Crystal & Symmetry & Theory & Result \\
\hline
niobium palladium phosphide NbPdP$_8$ & P$\bar{3}$1c & a learned potential, on a structure that the potential relaxed and DFT didn't & mean atomic volume of the structure optimised with a machine-learned potential and not with DFT 15.63 Å3/atom; E$_f$ (MLIP energy and geometry, not DFT-relaxed) -0.387 eV/atom; ML-potential decomposition energy (negative if stable, structure relaxed by the potential and not by DFT) -6 meV atom⁻¹ \\
OsGa intermetallic & Pm$\bar{3}$m & GGA-PBE & net magnetic moment μ 0.0 μ_B/atom \\
manganese tungsten fluoride MnWF$_6$ & R$\bar{3}$ & r²SCAN & E$_{form}$ -2.7 eV/atom \\
sodium thorium iron hydride NaThFeH$_5$ & Imm2 & r²SCAN & atomic volume 10 Å3/atom \\
Rb2LiVS4 & Fddd & DD-r²SCANH with spin-orbit coupling & theoretical energy band gap 3.6 eV \\
thorium ruthenium iridium boride Th$_2$Ru$_3$Ir$_3$B$_4$ & Cmmm & r²SCAN & largest atomic magnetic moment 0.07 μ_B; saturation magnetisation μ_0M_s 0.02 T; spin polarization ratio at the Fermi energy (absolute value) 6 % \\
lanthanum bismuth telluride LaBiTe$_3$ & C2/m & r²SCAN+rVV10 & E$_{form}$ -1.0 eV/atom \\
PTe$_3$ & R$\bar{3}$m & r²SCAN+rVV10 & mass density 5.72 g/cm³; energy relative to competing phases 198 meV atom⁻¹; cohesive energy per atom 2.57 eV/atom; total density of states (TDOS) at E$_F$ 0.42 per eV per atom \\